aqueous cleavage of the B-O bond of B(OH)2-OSi(OH)3 (a cluster model of borosilicate glass) by water (helped by acetic acid), extra explicit waters: 3, etchant: 1 M, mechanism: associative | ωB97M-V/SMD//B3LYP-D4 (remark: this method missed its lab check) | free energy of the pre-reaction complex with respect to the isolated reactants at 25 °C: 7.2 kJ mol⁻¹ | activation free energy from the separated reactants to the first transition state (B–O bond formation) at 25 °C: 39.0 kJ mol⁻¹ | free energy of intermediate 1 (adduct) at 25 °C with respect to the separated reactants: 26.0 kJ mol⁻¹ | Gibbs energy ΔG of the 2nd intermediate (addition complex) relative to the infinitely separated reactants at 25 °C: 45.1 kJ mol⁻¹ | free energy of the third transition state (B-O bond breaking) with respect to the isolated reactants at 25 °C: 46.8 kJ mol⁻¹ | ΔG of the product complex vs. separated reactants (25 °C): 12.3 kJ mol⁻¹
neutral aqueous hydrolysis of In(OH)2(H2O)–PH2 (a cluster mimicking InP) at the In–P bond, 1 further explicit water, in pure water, hydrolysis | ωB97M-V/SMD//B3LYP-D4 (remark: this method missed its lab check; includes the metal's uptake of water; the metal may hold too few waters) | free energy of the pre-reaction complex with respect to the isolated reactants at 25 °C: 5.5 kJ mol⁻¹ | Gibbs energy of the first transition state relative to the separated reactants (3 H transfers, 25 °C): 98.9 kJ/mol | G_rel of the intermediate (bond retained, no new ligand but H₂O on the metal, T = 25 °C, isolated reactants as zero): 41.0 kJ mol⁻¹ | ΔG of the product complex vs. separated reactants (25 °C): 47.9 kJ mol⁻¹
aqueous cleavage of the Si-O bond of SiH(OH)2-OSiH3 (a cluster model of hydrogen silsesquioxane) by acid hydrolysis with H3O⁺, extra explicit waters: 3, etchant: 1 M, mechanism: associative | DLPNO-CCSD(T)/CBS//B3LYP-D4 plus ωB97M-V/SMD solvation (remark: this method missed its lab check; probably too high, as the hydronium must stay beside the bond) | free energy of the pre-reaction complex with respect to the isolated reactants at 25 °C: 37.8 kJ mol⁻¹ | ΔG at 25 °C from the separated reactants to the first transition state (Si–O bond formation with hydrogen transfer): 89.2 kJ mol⁻¹ | ΔG_IM relative to the sum of the isolated reactants (adduct intermediate, T = 25 °C): 83.0 kJ mol⁻¹ | ΔG(separated reactants → TS2) for Si–O bond cleavage with transfer of hydrogen at 25 °C: 89.4 kJ mol⁻¹ | ΔG of the product complex vs. separated reactants (25 °C): 51.5 kJ mol⁻¹
attack of HF(aq) that breaks the Si–N bond of Si(OH)2F-NHSiH3 (a cluster representing silicon nitride), extra explicit waters: 3, etchant: 1 M, mechanism: associative | ωB97M-V/SMD//B3LYP-D4 (remark: this method missed its lab check) | free energy of the pre-reaction complex with respect to the isolated reactants at 25 °C: 20.0 kJ mol⁻¹ | G(TS1) − ΣG(isolated reactants) at 25 °C (Si–F bond formation and 2 H transfers): 40.9 kJ mol⁻¹ | free energy of intermediate 1 (adduct) at 25 °C with respect to the separated reactants: 18.0 kJ mol⁻¹ | free energy of the hydrogen-transfer transition state TS2 with respect to the isolated reactants at 25 °C: 21.7 kJ mol⁻¹ | Gibbs energy ΔG of the 2nd intermediate (addition complex) relative to the infinitely separated reactants at 25 °C: -16.7 kJ mol⁻¹ | free energy of the third transition state (Si-N bond breaking) with respect to the isolated reactants at 25 °C: -7.2 kJ mol⁻¹
the aqueous cleavage of the Hf-O bond of Hf(OH)3-OAl(OH)2(H2O) (a cluster model of doped or mixed HfO2) by HF, 3 further explicit waters, etchant at 1 mol/L, a path on which the metal first binds the new group | LC-ωPBE-D3(BJ)/SMD//B3LYP-D4 (remark: this method missed its lab check; includes the metal's uptake of water; the metal may hold too few waters; forms with a further bridge, which can be much lower, were left out) | free energy of the pre-reaction complex with respect to the isolated reactants at 25 °C: -83.3 kJ mol⁻¹ | activation free energy from the separated reactants to the first transition state (Hf–F bond formation) at 25 °C: -39.4 kJ mol⁻¹ | relative free energy of the pre-cleavage intermediate carrying a new non-aqua ligand on the metal (25 °C, sum of isolated reactants set to zero): -117.0 kJ mol⁻¹ | Gibbs free energy of TS2 (Hf–O bond cleavage) relative to the separated reactants at 25 °C: -62.7 kJ mol⁻¹ | ΔG of the product complex vs. separated reactants (25 °C): -113.9 kJ mol⁻¹
neutral aqueous hydrolysis of Ga(OH)2(H2O)–PH2 (a cluster mimicking GaP) at the Ga–P bond, pure-water hydrolysis, 4 explicit water molecules added | PBE0-D3(BJ)/SMD//B3LYP-D4 (remark: this method missed its lab check; includes the metal's uptake of water; the metal may hold too few waters) | free energy of the pre-reaction complex with respect to the isolated reactants at 25 °C: -19.1 kJ mol⁻¹ | Gibbs energy of the first transition state relative to the separated reactants (2 H transfers, 25 °C): 43.9 kJ/mol | G_rel of the intermediate (bond retained, no new ligand but H₂O on the metal, T = 25 °C, isolated reactants as zero): 12.7 kJ mol⁻¹ | ΔG of the product complex vs. separated reactants (25 °C): -11.1 kJ mol⁻¹
aqueous oxidation of the Si-H bond of Si-H on the dimer of a nine-atom cage cut from Si(100) and capped with H (a cluster model of silicon) by peracetic acid, etchant conc. 1 M, single-step oxidation, 3 added explicit H₂O | r2SCAN-D4/SMD//B3LYP-D4 (remark: this method missed its lab check) | free energy of the pre-reaction complex with respect to the isolated reactants at 25 °C: 25.3 kJ mol⁻¹ | free energy of activation relative to isolated reactants at 25 °C for silicon–oxygen and hydrogen–oxygen bond formation with silicon–hydrogen and oxygen–oxygen bond cleavage and transfer of 2 H: 71.2 kJ mol⁻¹ | ΔG of the product complex vs. separated reactants (25 °C): -381.9 kJ mol⁻¹
SiF3-H oxidation at the Si-H bond (oxidant: H2O2, solvent: water), 3 extra explicit H2O, [etchant] = 1 M, multistep oxidation pathway | LC-ωPBE-D3(BJ)/SMD//B3LYP-D4 (remark: this method missed its lab check) | free energy of the pre-reaction complex with respect to the isolated reactants at 25 °C: 36.1 kJ mol⁻¹ | ΔG_IM relative to the sum of the isolated reactants (adduct intermediate, T = 25 °C): 27.5 kJ mol⁻¹ | Gibbs free energy of TS2 (H–O formation, Si–H and O–O cleavage, H transfer) relative to the separated reactants at 25 °C: 93.4 kJ mol⁻¹ | ΔG of the product complex vs. separated reactants (25 °C): -434.1 kJ mol⁻¹
splitting of the Si–O linkage of Si(NH2)2(OH)-OSiH3 (a molecular model of silicon oxynitride) by a molecule of HF in aqueous media, extra explicit waters: 3, etchant: 1 M, mechanism: associative | PBE0-D3(BJ)/SMD//B3LYP-D4 (remark: this method missed its lab check) | free energy of the pre-reaction complex with respect to the isolated reactants at 25 °C: -8.6 kJ mol⁻¹ | activation free energy from the separated reactants to the first transition state (Si–O bond formation) at 25 °C: 26.4 kJ mol⁻¹ | free energy of intermediate 1 (adduct) at 25 °C with respect to the separated reactants: 1.6 kJ mol⁻¹ | TS2 free energy vs. free reactants (2 H transfers, 25 °C): 8.7 kJ mol⁻¹ | Gibbs energy ΔG of the 2nd intermediate (addition complex) relative to the infinitely separated reactants at 25 °C: -5.6 kJ mol⁻¹ | Gibbs free energy of TS3 (3 H transfers) relative to the separated reactants at 25 °C: 3.0 kJ mol⁻¹
aqueous cleavage of the Si-N bond of Si(NH2)2-NH in the ring Si(NH2)2NH(SiH2NH)2 (a cluster model of silicon nitride) by water, 3 additional explicit water molecules, pure water, associative mechanism | PBE0-D3(BJ)/SMD//B3LYP-D4 (remark: this method missed its lab check) | free energy of the pre-reaction complex with respect to the isolated reactants at 25 °C: 6.1 kJ mol⁻¹ | activation free energy from the separated reactants to the first transition state (Si–O bond formation) at 25 °C: 73.3 kJ mol⁻¹ | free energy of intermediate 1 (adduct) at 25 °C with respect to the separated reactants: -0.2 kJ mol⁻¹ | free energy of the hydrogen-transfer transition state TS2 with respect to the isolated reactants at 25 °C: 25.3 kJ mol⁻¹ | Gibbs energy ΔG of the 2nd intermediate (addition complex) relative to the infinitely separated reactants at 25 °C: 26.6 kJ mol⁻¹ | ΔG of the product complex vs. separated reactants (25 °C): -40.2 kJ mol⁻¹
wet-chemical oxidation by aqueous HO2⁻ of the Si-Si bond of SiH(OH)-Si on a Si(100)-like edge of a 10-atom Si cage cluster passivated with H, 3 extra explicit H2O, [etchant] = 1 M, multistep oxidation pathway | PBE0-D3(BJ)/SMD//B3LYP-D4 (remark: this method missed its lab check) | free energy of the pre-reaction complex with respect to the isolated reactants at 25 °C: -20.5 kJ mol⁻¹ | activation free energy from the separated reactants to the first transition state (Si–O bond formation) at 25 °C: 24.4 kJ mol⁻¹ | ΔG_IM relative to the sum of the isolated reactants (adduct intermediate, T = 25 °C): 5.4 kJ mol⁻¹ | Gibbs energy at 25 °C of the second activated complex (formation of Si–O, scission of Si–Si and O–O, transfer of hydrogen) taking the separated reactants as zero: 4.7 kJ mol⁻¹ | ΔG of the product complex vs. separated reactants (25 °C): -490.1 kJ mol⁻¹
the aqueous cleavage of the Si-N bond of Si(CH3)(NH2)2-NHSiH3 (a cluster model of SiCN) by HF2⁻, 3 further explicit waters, etchant at 1 mol/L, associative path | r2SCAN-D4/SMD//B3LYP-D4 (remark: this method missed its lab check) | free energy of the pre-reaction complex with respect to the isolated reactants at 25 °C: 11.9 kJ mol⁻¹ | activation free energy from the separated reactants to the first transition state (Si–F bond formation) at 25 °C: 28.7 kJ mol⁻¹ | free energy of intermediate 1 (adduct) at 25 °C with respect to the separated reactants: -30.1 kJ mol⁻¹ | Gibbs energy ΔG of the 2nd intermediate (addition complex) relative to the infinitely separated reactants at 25 °C: 40.2 kJ mol⁻¹ | relative Gibbs energy of intermediate 3 (adduct, 25 °C, separated reactants = 0): 6.2 kJ mol⁻¹ | fourth transition-state free energy with respect to infinitely separated reactants (silicon–nitrogen bond cleavage, 25 °C): 18.2 kJ mol⁻¹
Si–N bond cleavage by H3PO4 at Si(NH2)2-NH in the Si(NH2)2NH(SiH2NH) ring (silicon nitride cluster model) in aqueous solution, extra explicit waters: 3, etchant: 1 M, mechanism: associative | ωB97M-V/SMD//B3LYP-D4 (remark: this method missed its lab check) | free energy of the pre-reaction complex with respect to the isolated reactants at 25 °C: -1.0 kJ mol⁻¹ | activation free energy from the separated reactants to the first transition state (Si–O bond formation) at 25 °C: 10.3 kJ mol⁻¹ | free energy of intermediate 1 (adduct) at 25 °C with respect to the separated reactants: -32.1 kJ mol⁻¹ | Gibbs energy ΔG of the 2nd intermediate (addition complex) relative to the infinitely separated reactants at 25 °C: -89.2 kJ mol⁻¹ | free energy of the third transition state (Si-N bond breaking) with respect to the isolated reactants at 25 °C: -88.5 kJ mol⁻¹ | ΔG of the product complex vs. separated reactants (25 °C): -162.3 kJ mol⁻¹
cleavage of the Al–O bond by aqueous OH⁻ in the Al(OH)2(H2O)-OAl(OH)2(H2O) cluster model of Al2O3, explicit solvation by 3 extra waters, 1 molar etchant, hydrolytic mechanism | PBE0-D3(BJ)/SMD//B3LYP-D4 (remark: this method missed its lab check; includes the metal's uptake of water; the metal may hold too few waters; forms with a further bridge, which can be much lower, were left out) | free energy of the pre-reaction complex with respect to the isolated reactants at 25 °C: -60.1 kJ mol⁻¹ | Gibbs energy of the activated complex for aluminum–oxygen bond rupture minus that of the isolated reactants at 25 °C: -29.2 kJ mol⁻¹ | ΔG of the product complex vs. separated reactants (25 °C): -49.0 kJ mol⁻¹
the aqueous cleavage of the Si-Si bond of SiH(GeH3)2-SiH3 (a cluster model of SiGe) by F⁻, 3 further explicit waters, etchant at 1 mol/L, associative path | ωB97M-V/SMD//B3LYP-D4 (remark: this method missed its lab check) | free energy of the pre-reaction complex with respect to the isolated reactants at 25 °C: 37.0 kJ mol⁻¹ | free energy of intermediate 1 (adduct) at 25 °C with respect to the separated reactants: 49.8 kJ mol⁻¹ | ΔG of the second intermediate vs. separated reactants (bond broken, new group bound to the center, 25 °C): 100.8 kJ mol⁻¹ | Gibbs free energy of TS3 (Si–O bond formation with H transfer) relative to the separated reactants at 25 °C: 111.6 kJ mol⁻¹ | ΔG of the product complex vs. separated reactants (25 °C): -23.8 kJ mol⁻¹
the aqueous cleavage of the Si-Ge bond of SiH(GeH3)(SiH3)-GeH3 (a cluster model of SiGe) by HF2⁻, 3 further explicit waters, etchant at 1 mol/L, associative path | r2SCAN-D4/SMD//B3LYP-D4 (remark: this method missed its lab check) | free energy of the pre-reaction complex with respect to the isolated reactants at 25 °C: 31.3 kJ mol⁻¹ | activation free energy from the separated reactants to the first transition state (Si–F bond formation) at 25 °C: 60.4 kJ mol⁻¹ | free energy of intermediate 1 (adduct) at 25 °C with respect to the separated reactants: 55.9 kJ mol⁻¹ | ΔG of the second intermediate vs. separated reactants (bond broken, new group bound to the center, 25 °C): 87.6 kJ mol⁻¹ | Gibbs free energy of TS3 (2 H transfers) relative to the separated reactants at 25 °C: 92.5 kJ mol⁻¹ | ΔG of the product complex vs. separated reactants (25 °C): -20.3 kJ mol⁻¹
aqueous scission of the zirconium–oxygen bond in Zr(OH)2F-OZr(OH)3 (a molecular model for ZrO2) by HF in the presence of H3O⁺, pathway with the new ligand coordinating to the metal first, 3 additional explicit waters, preformed etchant complex at 1 mol/L | ωB97M-V/C-PCM//B3LYP-D4 (remark: this method missed its lab check; includes the metal's uptake of water; the metal may hold too few waters; forms with a further bridge, which can be much lower, were left out) | free energy of the pre-reaction complex with respect to the isolated reactants at 25 °C: -128.0 kJ mol⁻¹ | activation free energy from the separated reactants to the first transition state (Zr–F bond formation) at 25 °C: -128.2 kJ mol⁻¹ | Gibbs free energy at 25 °C of intermediate Int1 (after the metal binds a new ligand other than water, before bond cleavage) referenced to the infinitely separated reactants: -224.1 kJ mol⁻¹ | TS2 free energy vs. free reactants (2 H transfers, 25 °C): -150.3 kJ mol⁻¹ | Gibbs free energy of the second intermediate (bond intact, new non-water ligand on the metal) relative to the separated reactants at 25 °C: -225.0 kJ mol⁻¹ | relative Gibbs energy of IM3 (bond unbroken, new non-aqua ligand on the metal center, separated reactants = 0, 25 °C): -156.5 kJ mol⁻¹
Si nitride Si-N bond cleavage by F⁻ (Si(NH2)2F-NH2 cluster, water as solvent), extra explicit waters: 3, etchant: 1 M, mechanism: associative | LC-ωPBE-D3(BJ)/SMD//B3LYP-D4 (remark: this method missed its lab check) | free energy of the pre-reaction complex with respect to the isolated reactants at 25 °C: 38.5 kJ mol⁻¹ | activation free energy from the separated reactants to the first transition state (Si–O bond formation) at 25 °C: 73.1 kJ mol⁻¹ | free energy of intermediate 1 (adduct) at 25 °C with respect to the separated reactants: 55.0 kJ mol⁻¹ | TS2 free energy vs. free reactants (2 H transfers, 25 °C): 71.3 kJ mol⁻¹ | Gibbs energy ΔG of the 2nd intermediate (addition complex) relative to the infinitely separated reactants at 25 °C: -6.0 kJ mol⁻¹ | relative Gibbs energy of intermediate 3 (adduct, 25 °C, separated reactants = 0): -0.9 kJ mol⁻¹
cleavage of the Hf–O bond by aqueous OH⁻ in the Hf(OH)3-OHf(OH)3 cluster model of HfO2, explicit solvation by 3 extra waters, 1 molar etchant, hydrolytic mechanism | PBE0-D3(BJ)/SMD//B3LYP-D4 (remark: this method missed its lab check; includes the metal's uptake of water; the metal may hold too few waters; forms with a further bridge, which can be much lower, were left out) | free energy of the pre-reaction complex with respect to the isolated reactants at 25 °C: -114.5 kJ mol⁻¹ | Gibbs energy of the activated complex for hafnium–oxygen bond rupture minus that of the isolated reactants at 25 °C: -65.9 kJ mol⁻¹ | ΔG of the product complex vs. separated reactants (25 °C): -69.0 kJ mol⁻¹
SiF3-OSi(NH2)3 + HF2⁻ reaction in water (Si–O cleavage, silicon oxynitride cluster model), extra explicit waters: 3, etchant: 1 M, mechanism: associative | LC-ωPBE-D3(BJ)/SMD//B3LYP-D4 (remark: this method missed its lab check) | free energy of the pre-reaction complex with respect to the isolated reactants at 25 °C: 26.2 kJ mol⁻¹ | free energy of intermediate 1 (adduct) at 25 °C with respect to the separated reactants: -30.7 kJ mol⁻¹ | ΔG_TS2 relative to the free reactants (Si-F bond forming, T = 25 °C): -1.0 kJ mol⁻¹ | Gibbs energy ΔG of the 2nd intermediate (addition complex) relative to the infinitely separated reactants at 25 °C: -38.0 kJ mol⁻¹ | Gibbs free energy of TS3 (3 H transfers) relative to the separated reactants at 25 °C: -13.7 kJ mol⁻¹ | relative Gibbs energy of intermediate 3 (adduct, 25 °C, separated reactants = 0): -40.5 kJ mol⁻¹
the aqueous cleavage of the Si-N bond of SiH-NH at a corner of the cage Si4(NH)6, whose other corners bear H (a cluster model of silicon nitride) by F⁻, 3 further explicit waters, etchant at 1 mol/L, associative path | ωB97M-V/SMD//B3LYP-D4 (remark: this method missed its lab check) | free energy of the pre-reaction complex with respect to the isolated reactants at 25 °C: 30.2 kJ mol⁻¹ | activation free energy from the separated reactants to the first transition state (Si–F bond formation) at 25 °C: 53.1 kJ mol⁻¹ | free energy of intermediate 1 (adduct) at 25 °C with respect to the separated reactants: 32.6 kJ mol⁻¹ | free energy of the hydrogen-transfer transition state TS2 with respect to the isolated reactants at 25 °C: 48.5 kJ mol⁻¹ | Gibbs energy ΔG of the 2nd intermediate (addition complex) relative to the infinitely separated reactants at 25 °C: 36.1 kJ mol⁻¹ | ΔG of the product complex vs. separated reactants (25 °C): -53.1 kJ mol⁻¹
hydrolysis of the Si–N bond in the silicon nitride cluster model Si(NHSiH3)F2-NHSiH3 by water in aqueous solution, 3 additional explicit water molecules, pure water, associative mechanism | ωB97M-V/SMD//B3LYP-D4 (remark: this method missed its lab check) | free energy of the pre-reaction complex with respect to the isolated reactants at 25 °C: 17.9 kJ mol⁻¹ | activation free energy from the separated reactants to the first transition state (Si–O bond formation) at 25 °C: 33.2 kJ mol⁻¹ | free energy of intermediate 1 (adduct) at 25 °C with respect to the separated reactants: 19.8 kJ mol⁻¹ | Gibbs energy ΔG of the 2nd intermediate (addition complex) relative to the infinitely separated reactants at 25 °C: 33.3 kJ mol⁻¹ | relative Gibbs energy of intermediate 3 (adduct, 25 °C, separated reactants = 0): -1.7 kJ mol⁻¹ | fourth transition-state free energy with respect to infinitely separated reactants (silicon–nitrogen bond cleavage, 25 °C): 6.7 kJ mol⁻¹
aqueous-phase scission of the tin–oxygen bond in Sn(OH)3-OSn(OH)3 (a molecular model for SnO2) by HF, 4 extra explicit H2O, [etchant] = 1 M, incoming ligand coordinates to the metal first | LC-ωPBE-D3(BJ)/SMD//B3LYP-D4 (remark: this method missed its lab check; includes the metal's uptake of water; the metal may hold too few waters; forms with a further bridge, which can be much lower, were left out) | free energy of the pre-reaction complex with respect to the isolated reactants at 25 °C: -102.4 kJ mol⁻¹ | ΔG at 25 °C from the separated reactants to the first transition state (Sn–F bond formation with hydrogen transfer): -62.6 kJ mol⁻¹ | relative free energy of the pre-cleavage intermediate carrying a new non-aqua ligand on the metal (25 °C, sum of isolated reactants set to zero): -127.0 kJ mol⁻¹ | Gibbs free energy of TS2 (Sn–O bond cleavage) relative to the separated reactants at 25 °C: -67.1 kJ mol⁻¹ | ΔG of the product complex vs. separated reactants (25 °C): -84.3 kJ mol⁻¹
the aqueous cleavage of the Si-O bond of Si(OSi(OH)3)F2-OSi(OH)3 (a cluster model of SiO2) by HF, 3 further explicit waters, etchant at 1 mol/L, associative path | PBE0-D3(BJ)/SMD//B3LYP-D4 (remark: this method missed its lab check) | free energy of the pre-reaction complex with respect to the isolated reactants at 25 °C: 5.1 kJ mol⁻¹ | ΔG at 25 °C from the separated reactants to the first transition state (Si–F bond formation with hydrogen transfer): 35.5 kJ mol⁻¹ | free energy of intermediate 1 (adduct) at 25 °C with respect to the separated reactants: 11.2 kJ mol⁻¹ | Gibbs energy ΔG of the 2nd intermediate (addition complex) relative to the infinitely separated reactants at 25 °C: 25.2 kJ mol⁻¹ | free energy of the third transition state (Si-O bond breaking) with respect to the isolated reactants at 25 °C: 32.4 kJ mol⁻¹ | ΔG of the product complex vs. separated reactants (25 °C): 22.9 kJ mol⁻¹
cleavage of the Ge–Si bond by aqueous HF2⁻ in the GeH(GeH3)2-SiH3 cluster model of SiGe, 3 extra explicit H2O, [etchant] = 1 M, direct route, no adduct | ωB97M-V/C-PCM//B3LYP-D4 (remark: this method missed its lab check) | free energy of the pre-reaction complex with respect to the isolated reactants at 25 °C: 46.9 kJ mol⁻¹ | Gibbs energy with respect to the infinitely separated reactants of the intermediate with the bond cleaved and a new group attached to the centre at 25 °C: 178.8 kJ mol⁻¹ | G(TS2) − G(separated reactants) at 25 °C (TS2: Ge–O formation + 2 H transfers): 182.0 kJ mol⁻¹ | ΔG of the product complex vs. separated reactants (25 °C): 32.8 kJ mol⁻¹
the aqueous cleavage of the Si-O bond of Si-OH at a corner of the cage Si4O6, whose other corners bear H (a cluster model of SiO2) by HF with H3O⁺, 3 further explicit waters, etchant at 1 mol/L, its parts already together, associative path | r2SCAN-D4/SMD//B3LYP-D4 (remark: this method missed its lab check) | free energy of the pre-reaction complex with respect to the isolated reactants at 25 °C: 29.5 kJ mol⁻¹ | activation free energy from the separated reactants to the first transition state (Si–F bond formation) at 25 °C: 46.1 kJ mol⁻¹ | free energy of intermediate 1 (adduct) at 25 °C with respect to the separated reactants: 36.6 kJ mol⁻¹ | Gibbs energy ΔG of the 2nd intermediate (addition complex) relative to the infinitely separated reactants at 25 °C: 27.7 kJ mol⁻¹ | free energy of the third transition state (Si-O bond breaking) with respect to the isolated reactants at 25 °C: 38.0 kJ mol⁻¹ | ΔG of the product complex vs. separated reactants (25 °C): 26.7 kJ mol⁻¹
breaking of the silicon–silicon bond in SiH3-SiH3 (a molecular model of silicon) by the HF2⁻ ion in water, extra explicit waters: 3, etchant: 1 M, mechanism: associative | LC-ωPBE-D3(BJ)/SMD//B3LYP-D4 (remark: this method missed its lab check) | free energy of the pre-reaction complex with respect to the isolated reactants at 25 °C: 27.6 kJ mol⁻¹ | G(TS1) − ΣG(isolated reactants) at 25 °C (Si–F bond formation and 2 H transfers): 72.2 kJ mol⁻¹ | free energy of intermediate 1 (adduct) at 25 °C with respect to the separated reactants: 68.2 kJ mol⁻¹ | ΔG of the second intermediate vs. separated reactants (bond broken, new group bound to the center, 25 °C): 113.1 kJ mol⁻¹ | Gibbs free energy change ΔG from the free reactants to the 3rd intermediate (bond broken, central atom bearing a new group) at 25 °C: 109.5 kJ mol⁻¹ | ΔG of the product complex vs. separated reactants (25 °C): -63.1 kJ mol⁻¹
NH3-mediated Zr–O bond hydrolysis in Zr(OH)3–OZr(OH)3 (ZrO2 cluster model) in water, explicit solvation by 3 extra waters, 1 molar etchant, hydrolytic mechanism | ωB97M-V/C-PCM//B3LYP-D4 (remark: this method missed its lab check; includes the metal's uptake of water; the metal may hold too few waters; forms with a further bridge, which can be much lower, were left out) | free energy of the pre-reaction complex with respect to the isolated reactants at 25 °C: -107.0 kJ mol⁻¹ | ΔG of the product complex vs. separated reactants (25 °C): -29.8 kJ mol⁻¹
aqueous cleavage of the Ge-S bond of Ge(OH)3-SGeH3 (a cluster model of sulfur-passivated germanium) by H2O2 (keeping its O-O bond), extra explicit waters: 3, etchant: 1 M, mechanism: associative | PBE0-D3(BJ)/SMD//B3LYP-D4 (remark: this method missed its lab check) | free energy of the pre-reaction complex with respect to the isolated reactants at 25 °C: 13.8 kJ mol⁻¹ | G(TS1) − ΣG(isolated reactants) at 25 °C (Ge–O bond formation and 2 H transfers): 67.8 kJ mol⁻¹ | free energy of intermediate 1 (adduct) at 25 °C with respect to the separated reactants: 57.0 kJ mol⁻¹ | free energy of the hydrogen-transfer transition state TS2 with respect to the isolated reactants at 25 °C: 97.5 kJ mol⁻¹ | Gibbs energy ΔG of the 2nd intermediate (addition complex) relative to the infinitely separated reactants at 25 °C: 90.2 kJ mol⁻¹ | free energy of the third transition state (Ge-S bond breaking) with respect to the isolated reactants at 25 °C: 91.9 kJ mol⁻¹
the aqueous cleavage of the Si-O bond of Si(CH2CH2CF3)(OH)2-OSiH3 (a cluster model of a low-k film or a silane's monolayer) by F⁻, 3 further explicit waters, etchant at 1 mol/L, associative path | PBE0-D3(BJ)/SMD//B3LYP-D4 (remark: this method missed its lab check) | free energy of the pre-reaction complex with respect to the isolated reactants at 25 °C: 15.9 kJ mol⁻¹ | activation free energy from the separated reactants to the first transition state (Si–F bond formation) at 25 °C: 53.9 kJ mol⁻¹ | ΔG_IM relative to the sum of the isolated reactants (adduct intermediate, T = 25 °C): 47.3 kJ mol⁻¹ | Gibbs free energy of TS2 (Si–O bond cleavage) relative to the separated reactants at 25 °C: 68.7 kJ mol⁻¹ | ΔG of the product complex vs. separated reactants (25 °C): 33.4 kJ mol⁻¹
NH3-mediated In–O bond hydrolysis in In(OH)2(H2O)–OIn(OH)2(H2O) (In2O3 cluster model) in water, explicit solvation by 3 extra waters, 1 molar etchant, hydrolytic mechanism | PBE0-D3(BJ)/SMD//B3LYP-D4 (remark: this method missed its lab check; includes the metal's uptake of water; the metal may hold too few waters; forms with a further bridge, which can be much lower, were left out) | free energy of the pre-reaction complex with respect to the isolated reactants at 25 °C: -41.2 kJ mol⁻¹ | Gibbs energy of the activated complex for indium–oxygen bond rupture minus that of the isolated reactants at 25 °C: -6.0 kJ mol⁻¹ | ΔG of the product complex vs. separated reactants (25 °C): -19.7 kJ mol⁻¹
acidic Si–C hydrolysis (cluster: Si(OH)3-CH3, model for: low-k SiCOH, etchant: aq. H3O⁺), 1 M etchant, +3 explicit H2O, dissociative route | r2SCAN-D4/SMD//B3LYP-D4 (remark: this method missed its lab check; probably too high, as the hydronium must stay beside the bond) | free energy of the pre-reaction complex with respect to the isolated reactants at 25 °C: 19.4 kJ mol⁻¹ | Gibbs energy of the first transition state relative to the separated reactants (Si-C breaks and H transfer, 25 °C): 159.2 kJ/mol | Gibbs energy of the reaction intermediate referenced to the infinitely separated reactants (after bond scission, with no group in its place, 25 °C): 120.7 kJ mol⁻¹ | ΔG of the product complex vs. separated reactants (25 °C): -52.4 kJ mol⁻¹